DFT results

At the r²SCAN level, orthorhombic Ga2SiF6 (Pnnm) shows an atomic volume of 17.0 Å³/atom.
According to r2SCAN+rVV10, Cs2Np2S5 (Cmce) has an electron occupation of the 5p subshell per cesium atom of 5.9, an electron occupation of the 6d subshell per neptunium atom of 2.3, an electron occupation of the 5f subshell per neptunium atom of 3.9 and an electron occupation of the 3p subshell per sulfur atom of 4.6.
According to r²SCAN, orthorhombic HfTi2Ga (Cmcm) has a magnitude of e²qQ/h at the Ga site of 9.12 MHz and a highest nuclear quadrupole resonance frequency of gallium of 5.26 MHz.
According to r²SCAN, SrCaMg30O32 (P4/mmm) has a minimum magnesium–oxygen bond distance d_min of 1.96 Å, a minimum calcium–oxygen bond distance d_min of 2.22 Å and a minimum strontium–oxygen bond distance d_min of 2.30 Å.
At the r2SCAN+rVV10 level, Cu(NH3)Cl (I213) shows a shear modulus μ of 9.1 GPa, a Young's modulus E of 24.3 GPa, a ν of 0.33, a density of 2.73 g cm⁻³, a bulk modulus under hydrostatic loading of 24.5 GPa and a universal anisotropy index A^U of 1.1.
At the r²SCAN level, tetragonal SrMg9Ir2 (I41/amd) shows an atomic volume of 21.5 Å³/atom.
At the r²SCAN level, tetragonal BaScSn (P4/nmm) shows a logarithmic volume derivative of the magnetic moment of 0.40 and a bulk modulus under hydrostatic loading of 31.8 GPa.
At the r2SCAN+rVV10 level, monoclinic CaSc2Te4 (P2/m) shows an electron occupation of the 3d subshell per scandium atom of 1.7, an electron occupation of the 5s subshell per tellurium atom of 1.8, a band center ε_5s − E_VBM of occupied Te states of -10.87 eV, an electron occupation of the 5p subshell per tellurium atom of 4.8 and a band center ε_5p − E_VBM of occupied Te states of -2.46 eV.